First-principles data

r2SCAN gives a missing oxygen atom near the interface of o-Hf0.5Zr0.5O2(100) on a-SiO2 (0.6 Å into the amorphous SiO2 from interface 1, at a site bonded to 1 Hf + 1 Si) (remark: one site in one model; a metastable level in HSE06; the same calculation in HSE06 missed its lab check) a transition level above valence band of orthorhombic Hf0.5Zr0.5O2 (+1/0) of 2.07 eV.